First-principles data

## rutile SnO2, clean (110) surface, ordered monolayer of the carboxylic acid C13H26O2 (R-COOH → RCOO* + H*, R = dodecyl, H* on a surface anion), packing density 4.66 molecules/nm², 2 per supercell
r2SCAN+rVV10 on rev-vdW-DF2 geometries results
remark: this kind of calculation missed its lab check; sensitive to the slab's thickness; such changes were mostly too negative; not every molecule is bonded to the surface; protons moved, so the layer isn't quite the equation's product
work function change upon coating (vacuum level shift, no band bending): -2.19 eV